[GGA-PBEsol] Mo2BC (space group Cmcm): bulk modulus = 340 GPa